Calculated properties

## single Pt adatom at a close-packed step on vicinal Cu(100)
r2SCAN+rVV10 results
distance to the nearest Cu atom at the step's foot: 2.47 Å
Bader charge at the step's foot: -0.58 e
Hirshfeld local magnetic moment magnitude at the bottom of the step: 0.00 μB